With DFT-HSE06, we obtain for substitutional B on the C site (next to 1 Al) in Y3AlC3 (Pmma, no. 51) (site fraction 1/12) a N(E) within ~0.4 eV of EF of 0.250 states/eV per atom.

With HSEsol, we obtain for a two-dimensional crystal of SnFBr (P21/m, no. 11) (2-layer-thick film) (remark: doubtful: the cells may differ in a second way, such as a distortion that only some of them made, so their differences needn't come from the stated change) an IP of 6.11 eV.